[Zr(H3SiO4)2(OH)2(H2O)3] species in an aqueous medium, pentagonal bipyramidal, singlet, ligand bound by 2 O, protonated at O ×6; ligand, in any protonation state: silicate
functional: B3LYP-D4/C-PCM with no outer waters
distance from Zr to the nearest O donor atom of the ligand: 2.074 angstrom
longest bond length from Zr to the ligand's O: 2.079 Å
shortest distance from Zr to a coordinated hydroxide oxygen: 2.006 angstrom
longest Zr–OH bond length: 2.083 angstrom
distance from Zr to the nearest coordinated water oxygen: 2.383 angstrom
maximum Zr–O(water) bond length: 2.403 angstrom